Simulation summary

HSEsol+SOC predicts that the lanthanum indium copper silicide La2InCuSi2 (P-6m2) (cell parameters taken from La2AgCuSi2) has a mean density of states in a window of roughly ±0.2 eV centred on E_F of 0.558 states/eV per atom.